DFT results

r2SCAN-L run on CaPt5 [P6/mmm] finished: mean atomic volume = 19 A^3/atom
r2SCAN meta-GGA run on Mg4RhPd2Au [R-3m], +1% uniaxial strain along [0001] finished: frequency of the lowest Γ-point optical mode (negative values denote imaginary frequencies) = 79.03 cm^-1
r2SCAN meta-GGA run on CaYS2 [P63/mmc] finished: DOS near EF (about ±0.2 eV) = 0.343 states/eV per atom
r2SCAN meta-GGA run on LaCd2 [P6/mmm] finished: mean atomic volume = 27 A^3/atom
DFT-LDA run on Rb2TlInBr4 [P2/m] finished: electron effective mass = 0.41 mₑ
HISS run on Al4N3P [Pm], +3% biaxial strain in the (001) plane, other dimensions held finished: theoretical energy gap = 2.1 eV
DFT-LDA run on Sc2In2AlN5 [C2/m] finished: theoretical energy gap = 1.4 eV
DFT (PBEsol) run on Y2N [I41/amd] finished: theoretical energy gap = 0.0 eV
r2SCAN meta-GGA run on Zr8AlIn [P4/m] finished: DOS near EF (about ±0.2 eV) = 0.989 states/eV per atom
PBEsol+D3(BJ) run on cubic SrCl2, uniaxial [110] strain of -0.8% finished: energy relative to the unstrained structure = 0.227 meV/atom, uniaxial tensile stress (negative in compression) = -0.278 GPa
HSE06 hybrid DFT run on rhombohedral LaFeO3 (remark: doubtful) finished: theoretical energy gap = 1.9 eV
HSE06 hybrid DFT run on KLi2F3 [Immm] finished: E_f = -3.0 eV/atom
HSE06 hybrid DFT run on PbTiF6 [Fm-3m], -1.5% uniaxial strain along [001] finished: theoretical lowest direct bandgap = 5.324 eV
WC run on Ga2AlAs3 [I-4m2] finished: mean atomic volume = 23 A^3/atom
PBEsol on HSE06 bands + SOC run on BeZnPb2N4 [I-4] finished: orientation-averaged electron mobility at room temperature = 4421 cm2/V·s, electron mobility perpendicular to the c axis at room temperature = 5154 cm2/V·s, electron mobility μe in the c direction at room temperature = 2953 cm2/V·s, Tr(μh)/3 at room temperature = 84.32 cm2/V·s, hole mobility perpendicular to the c axis at room temperature = 86.69 cm2/V·s, μh (∥ c, 300 K) = 79.58 cm2/V·s
SevenNet-0+D3(BJ) (machine-learned potential) run on BaCaSe2O6 [R-3] (remark: without LO-TO splitting) finished: top zone-centre optical mode = 781 cm^-1
DFT (PBEsol) run on LaAgOSe [P4/nmm] finished: E_f = -2.1 eV/atom
DFT-LDA run on AlTlSb2 [I-42d] finished: mean atomic volume = 32 A^3/atom
evGW0@r2SCAN run on Cs2AgCl [P4/mmm] finished: theoretical energy gap = 2.1 eV
evGW@r2SCAN run on NaLa2TlTe4 [P2/m] finished: theoretical lowest direct bandgap = 2.406 eV
DFT (PBEsol) run on Mo4W3Al [Pmmm] finished: theoretical energy gap = 0.0 eV
r2SCAN meta-GGA run on La3Zn2Ga [P4/mmm], -0.75% isotropic strain within the (100) plane finished: DOS near EF (about ±0.2 eV) = 1.030 states/eV per atom, energy relative to the unstrained structure = 0.610 meV/atom, average in-plane stress (σxx + σyy)/2 (tensile > 0) = -0.489 GPa
HSE06 hybrid DFT run on Ti4SiCN2 [Pmm2] finished: theoretical energy gap = 0.0 eV
r2SCAN-L run on TiRhCu [I4mm] finished: E_f = -0.5 eV/atom